With r2SCAN+SOC, we obtain for the (101) surface of Ti4SiBi2 (space group I4/mcm) (11.1 Å film) (remark: doubtful: it includes the strain energy of another functional's geometry) a surface energy σ of 1.44 J/m². With r2SCAN+rVV10, we obtain for the (001) surface of NaMnSi2O6 (space group C2/c) (10.4 Å film) a surface energy σ of 1.53 J/m². With MACE-MPA-0 (machine-learned potential), we obtain for a (010)-oriented SnAg2Se3 surface (space group Fdd2, orthorhombic) (slab thickness = 6.4 Å) a surface energy σ of 0.30 J/m². With DFT-r2SCAN, we obtain for a (111)-oriented antifluorite Mg2Ge surface (slab thickness = 11.0 Å) a surface energy σ of 0.66 J/m². Calculations on a (100)-oriented PtIr surface (space group P4/nmm, tetragonal) (slab thickness = 9.6 Å) with SevenNet-0 (machine-learned potential) yield a surface energy σ of 2.22 J/m². With r2SCAN+SOC, we obtain for a (10-10)-oriented InAg surface (space group P6/mmm, hexagonal) (slab thickness = 18.1 Å) (remark: doubtful: it includes the strain energy of another functional's geometry) a surface energy σ of 0.56 J/m². With DFT-PBEsol, we obtain for a (100)-oriented TiZnBaSe4 surface (space group P4/nbm, tetragonal) (slab thickness = 12.2 Å) a surface energy σ of 0.23 J/m². With mBEEF, we obtain for a (110)-oriented RuV3 surface (space group Fm-3m, cubic) (slab thickness = 8.4 Å) (remark: doubtful: it includes the strain energy of another functional's geometry) a surface energy σ of 2.93 J/m². With HISS, we obtain for a (001)-oriented Zr5Te4 surface (space group I4/m, tetragonal) (slab thickness = 3.8 Å) (remark: doubtful: it includes the strain energy of another functional's geometry) a surface energy σ of 1.12 J/m². With DFT (LDA), we obtain for a (110)-oriented AlLa2Si surface (space group P2_1/m, monoclinic) (slab thickness = 10.0 Å) (remark: doubtful: it includes the strain energy of another functional's geometry) a surface energy σ of 1.23 J/m². Calculations on a (10-10)-oriented Au6Sr2Ba surface (space group P6/mmm, hexagonal) (slab thickness = 7.1 Å) with DFT-r2SCAN yield a surface energy σ of 0.81 J/m². With DFT-r2SCAN, we obtain for the (100) surface of RbMgAgTe2 (space group I-4m2) (9.0 Å film) (remark: doubtful: the cells may differ in a second way, such as a distortion that only some of them made, so their differences needn't come from the stated change) a surface energy σ of 0.36 J/m². With DFT-PBEsol, we obtain for a (100)-oriented BiRuSb surface (space group P2_1/c, monoclinic) (slab thickness = 11.4 Å) a surface energy σ of 1.00 J/m². With HSE03, we obtain for a (10-10)-oriented SnPd3Mg2 surface (space group P-3m1, trigonal) (slab thickness = 11.7 Å) (remark: doubtful: it includes the strain energy of another functional's geometry) a surface energy σ of 1.13 J/m². With vdW-DF-cx, we obtain for a (001)-oriented NaCl-type InAs surface (slab thickness = 11.3 Å) a surface energy σ of 0.51 J/m². Experiment gives InAs (F-43m) a surface energy of 0.43 J/m² (single crystal, (110) face, indentation). Calculations on a (010)-oriented CsPO2H2 surface (space group Pnma, orthorhombic) (slab thickness = 9.9 Å) with DFT-r2SCAN yield a surface energy σ of 0.13 J/m². With DFT-r2SCAN, we obtain for the (001) surface of Zr2CoGe (space group P21/m) (13.7 Å film) a surface energy σ of 1.77 J/m². With r2SCAN+SOC, we obtain for a (110)-oriented RuMo2V3 surface (space group P4/mmm, tetragonal) (slab thickness = 6.4 Å) a surface energy σ of 3.02 J/m². Calculations on the (0001) surface of Pt3Al2 (space group P63/mmc) (6.5 Å film) with HSE12 (remark: doubtful: it includes the strain energy of another functional's geometry) yield a surface energy σ of 1.12 J/m². With DFT-HSE06, we obtain for a (101)-oriented RuHf2 surface (space group P4/mmm, tetragonal) (slab thickness = 12.3 Å) (remark: doubtful: it includes the strain energy of another functional's geometry) a surface energy σ of 2.38 J/m². With PET-MAD-S 1.6 (machine-learned potential), we obtain for a (100)-oriented Cu2CaGeSe4 surface (space group I-42m, tetragonal) (slab thickness = 6.1 Å) a surface energy σ of 0.62 J/m². With HSEsol, we obtain for a (101)-oriented Zn5Cu4Rh surface (space group P4/mmm, tetragonal) (slab thickness = 5.8 Å) (remark: doubtful: it includes the strain energy of another functional's geometry) a surface energy σ of 1.73 J/m². With DFT-PBEsol, we obtain for the (001) surface of CrNiP (space group Pnma) (10.0 Å film) (remark: not the ground state; doubtful) a surface energy σ of 2.13 J/m². Calculations on a (110)-oriented Cd2OTe surface (space group I-42d, tetragonal) (slab thickness = 6.1 Å) with DFT (LDA) (remark: doubtful: it includes the strain energy of another functional's geometry) yield a surface energy σ of 0.52 J/m².